Formula  Symmetry  Case  Functional  Remark  Result  measured
HfSSe  #156  -  PET-MAD-S 1.6+D3(BJ) (machine-learned potential)  -  single-crystal elastic constant C44 9.63 GPa  -
B2 ruthenium monoaluminide  -  -1.5% [001] uniaxial strain  GGA-PBEsol  without LO-TO splitting  highest phonon wavenumber at q = 0 (without LO–TO splitting) 327 cm⁻¹  -
SiGe  #166  +3% [11-20] uniaxial strain  GGA-PBE  -  mean atomic volume 23 Å3/atom  -
rock-salt indium monoarsenide  #225  -  r2SCAN meta-GGA  -  single-crystal elastic constant C44 22.26 GPa  -
Au2SbBi  P4/mmm  -  DFT-LDA  -  mean atomic volume 22 Å3/atom  -
PbHgSTe  #160  -  MACE-MPA-0 (machine-learned potential)  without LO-TO splitting  highest phonon wavenumber at q = 0 (without LO–TO splitting) 153 cm⁻¹  -
MgSnCSe  #160  -  MACE-MPA-0 (machine-learned potential)  without LO-TO splitting  highest phonon wavenumber at q = 0 (without LO–TO splitting) 584 cm⁻¹  -
Ba4Ni2In2O9  #69  -  PBE+U  -  mean atomic volume 17 Å3/atom  -
CdZnO2  P3m1  at 10 GPa  GGA-PBEsol  -  mean atomic volume 13 Å3/atom  -
Co3Pd4Ni3  #8  -  EAM (force field)  -  K_0 159 GPa  -
MoS2 (moly disulfide)  -  isolated sheet, uniaxial strain of +1.6% in the sheet plane, transverse to the shortest primitive vector, no Poisson relaxation  GGA-PBE  without LO-TO splitting  highest phonon wavenumber at q = 0 (without LO–TO splitting) 455 cm⁻¹  -
wurtzite boron monophosphide  -  -  GGA-PBEsol  -  computed VBM–CBM gap 0.9 eV  BP (F-43m): band gap 2.0 eV (298 K)